{"compound": "SnSSe(1 1 0) slab", "space_group": "I41md", "system": "10.6 Å thick", "method": "HSE06", "ionization energy [eV]": 6.32}
{"compound": "chalcopyrite silver gallium selenide(1 1 0) slab", "system": "4.2 Å thick", "method": "HSE06@PBE", "ionization energy [eV]": 6.71}
{"compound": "3R-MoSSe", "space_group": "R3m", "system": "free-standing 2D crystal, number of layers: 4", "method": "PBE+D3(BJ)", "remark": "doubtful", "ionization energy [eV]": 3.62}
{"compound": "In2Al3P5(1 0 0) slab", "space_group": "Imm2", "system": "4.0 Å thick", "method": "HSE06@PBE", "ionization energy [eV]": 6.26}